Computed values

the reaction Sc(Me-amd)Cp2* → Sc(Me-amd)(Cp)* + (Cp)* on Al/Sc-terminated Al3Sc(111) precovered with 2.0 (Cp) per nm², 2.03 nm² cell, Me-amd: N,N'-dimethylacetamidinate; harmonic transition-state theory on optB88-vdW//rev-vdW-DF2 (remark: the same calculation in rev-vdW-DF2 missed its lab check on clean surfaces' barriers; the path may rise further; only an estimate, as no saddle converged; may be too fast, as any rise to the separated fragments isn't counted); log10 of the forward rate constant in s⁻¹ (200 °C): 4.6; log10 of the forward rate constant in s⁻¹ (300 °C): 5.9; log10 of the forward rate constant in s⁻¹ (400 °C): 6.7
free monolayer of h-BN, recoil ejection of B from the surface, kick 25° from the outward normal at a random open azimuth to the outermost B, which has 3 B-N bonds to the surface, 4.06 nm² cell at 0 K; r2SCAN molecular dynamics; threshold recoil energy: 20.7 eV; ratio of the threshold recoil energy to the frozen-atom removal energy: 1.22
polar orthorhombic (Pca21) ZrO2 with Si on 3.12% of the cation sites and Ti on 3.12% of the cation sites, cell and ions relaxed to zero stress, single Zr30SiTiO64 SQS cell, single-domain state, 1 along the long axis, 3 along P measured from the fluorite phase; LDA (remark: not checked against measurements; the polar phase is strongly distorted); piezoelectric constant d31: 6.4 pm/V; piezoelectric constant d32: -9.2 pm/V; piezoelectric constant d15: -0.9 pm/V; piezoelectric constant d24: 18.4 pm/V
TiSi (Pnma), Br migration by the interstitial mechanism, at rest Br takes a site of Si and pushes that atom out, in the fastest direction, along [010], under 1 bar each of HBr and H2, as if the solution stayed dilute and no compound formed; r2SCAN + harmonic transition-state theory (remark: not checked against measurements; the lowest interstitial has a host atom off its site, which may take a high barrier to reach; in the undisturbed crystal it would dissolve less, bind to vacancies more strongly and perhaps move faster; the small cell strains the interstitial, raising its energy; the small cell strains the saddle, raising its energy; one saddle of the network is mostly a move of host atoms, with an assumed prefactor; reaching this path from the most stable site may cost more); log10 of the permeability in atoms/(m s) (100 °C): -99.7; log10 of the permeability in atoms/(m s) (400 °C): -47.9; log10 of the permeability in atoms/(m s) (800 °C): -23.8
Al(Me-amd)(CH3)2 adsorbed on Al/Cu-terminated η2-CuAl(001) (axes b < c < a), Me-amd: N,N'-dimethylacetamidinate; rev-vdW-DF2 (remark: this method missed its lab check); adsorption energy (negative if bound): -1.91 eV; formation energy (against Al(s), CH4(g), NH3(g) and H2(g)): 2.68 eV
unsupported ultrathin film of rutile-phase TiO2 (P42/mnm) consisting of 6 cation planes parallel to (100), 2×2 cell with per-face substitution 1 × (3 O ⟶ 2 N), 54 Å² cell area; one-shot HSE06 on r2SCAN+rVV10 orbitals and geometries (remark: not checked against measurements); surface energy (mean of both faces, relative to the crystal and free NH3 and H2O at 0 K): 2.0 J/m²; energy change from the bare film (per 3 O replaced by 2 N, taking up NH3 and giving off H2O, negative if favorable): 4.346 eV; change in ionisation energy from the bare film (from the bulk band edge, mean of both faces): -0.31 eV
reaction Cu(dmap)* → Cu(CH3N(CH3)CH2C(CH3)O)* + H* on Al/Cu-terminated θ-CuAl2(101), dmap: 1-dimethylamino-2-propoxide; harmonic transition-state theory on rev-vdW-DF2 (remark: this method missed its lab check on barriers; the barrier may be too low, as DFT didn't follow the whole path); log10 of the forward rate constant in s⁻¹ (200 °C): -2.7; log10 of the forward rate constant in s⁻¹ (300 °C): 0.2; log10 of the forward rate constant in s⁻¹ (400 °C): 2.3; log10 of the backward rate constant in s⁻¹ (300 °C, per site at unit coverages): 6.1
H_i near the interfaces of ZrO2 with a SiO2 interlayer on Si(001), 2.4 Å into the amorphous ZrO2 from interface 2, the first interface of SiO2 with ZrO2, bonded to 1 O at charge +1, bonded to 2 Zr at charge -1, Fermi level at the VBM of Si, against H2 molecules; HISS (remark: one site in one model; the H stays a proton, with its electrons on the stack's own atoms; not checked against measurements); formation energy (charge 0): 0.60 eV